DFT results

Calculations on Ga3 Mg3 Ni2 Pd1 (space group P-6) (+2% uniaxial strain along [11-20]) with optPBE-vdW (remark: doubtful) yield an elastic strain energy of 1.042 meV atom⁻¹. With PBE0, we obtain for lanthanum stannate pyrochlore (+1.5% shear strain between [001] and [110]) a calculated bandgap of 5.19 eV. In the lab, unstrained La2Sn2O7 (cubic, Fd-3m) shows an optical gap of 3.93 eV (hydrothermal powder, 13 nm crystallites, from absorption edge, UV-vis diffuse reflectance).